DFT results

a single Pt adatom at an A step (with a square microfacet) of Ni(111) | transition-state theory on r2SCAN+rVV10 with RPBE's prefactor (remark: this method missed its lab check on barriers; the prefactor is assumed, and may be tenfold off) | interlayer mass-transport rate per path, exchange mechanism, downward, at 25 °C 4e+10 s⁻¹
a single Zr adatom at a B step (with a triangular microfacet) of Cu(111) | transition-state theory on r2SCAN+rVV10 (remark: this method missed its lab check on barriers; the adatom is metastable, as it's lower once it enters or rearranges the surface; the prefactor is assumed, and may be tenfold off; only a scale, as the barrier is under 3 kT) | interlayer mass-transport rate per path, exchange mechanism, downward, at 100 °C 1.5e+11 s⁻¹ | interlayer mass-transport rate per path, exchange mechanism, downward, at 250 °C 3.1e+11 s⁻¹ | interlayer mass-transport rate per path, exchange mechanism, downward, at 400 °C 4.7e+11 s⁻¹
isolated Pd adatom at the A step of stepped Ru(0001) (square microfacet) | transition-state theory on RPBE with PBEsol's prefactor (remark: the same calculation in r2SCAN+rVV10 missed its lab check on barriers; the prefactor is assumed, and may be tenfold off) | interlayer mass-transport rate per path, exchange mechanism, downward, at 25 °C 3.5e-05 s⁻¹ | interlayer mass-transport rate per path, exchange mechanism, downward, at 100 °C 0.082 s⁻¹ | interlayer mass-transport rate per path, exchange mechanism, downward, at 250 °C 570 s⁻¹ | interlayer mass-transport rate per path, exchange mechanism, downward, at 400 °C 77000 s⁻¹
isolated Sb adatom at the A step of stepped Al(111) (square microfacet) | transition-state theory on r2SCAN+rVV10 (remark: this method missed its lab check on barriers; the prefactor is assumed, and may be tenfold off) | interlayer mass-transport rate per path, exchange mechanism, downward, at 25 °C 6900 s⁻¹ | interlayer mass-transport rate per path, exchange mechanism, downward, at 100 °C 350000 s⁻¹ | interlayer mass-transport rate per path, exchange mechanism, downward, at 250 °C 3.1e+07 s⁻¹ | interlayer mass-transport rate per path, exchange mechanism, downward, at 400 °C 3.7e+08 s⁻¹